Simulation summary

MoN₂Ni (Amm2) / r2SCAN+DMFT at 600 K with a fixed double counting / magnetic-ion contribution to the states at the poorer edge of the DMFT gap (0 if there is no gap or a wide band sets it): 0.00 %